First-principles data

- LiCu₄Cd₁₀Ga₅S₂₀ (space group No. 3): r2SCAN net moment 0.0 μB/atom
- alpha-rhombohedral boron: r2SCAN net moment 0.0 μB/atom
- gallium(II) sulfide (space group No. 166): r²SCAN+rVV10 net moment 0.0 μB/atom
- zinc-blende CdS (space group F-43m): HSE06 net moment 0.0 μB/atom
- T2-MgAl₂C₂: r2SCAN net moment 0.0 μB/atom
- LuB₂C₂ (space group No. 55): PBEsol net moment 0.0 μB/atom
- FeNiGe (space group F-43m): r2SCAN net moment 1.3 μB/atom
- KBaCeTaO₆ (space group No. 216): r2SCAN net moment 0.0 μB/atom